Computed values

HSE06 run on Zr4CoGa in P4/mcc, neutral Ga-on-Co antisite, 24-atom cell finished: DOS near EF (about ±0.4 eV) = 0.893 states/eV per atom
PBEsol run on BaMnPF in #129, neutral vacant manganese site (Va_{Mn}), simulation box of 32 atoms finished: DOS near EF (about ±0.4 eV) = 0.505 states/eV per atom, total spin magnetic moment of the cell = 9.05 Bohr magnetons, maximum spin magnetic moment on a single atom = 2.139 Bohr magnetons